crystal & symmetry & functional & remark & result \\
\hline
Al3BP4 & R3m, No. 160 & GW (G0W0@r²SCAN) & - & calculated minimum direct energy gap 2.168 eV \\
Ti5Ag & Cmmm, No. 65 & PBEsol & without LO-TO splitting & top zone-centre optical mode 261 cm-1 \\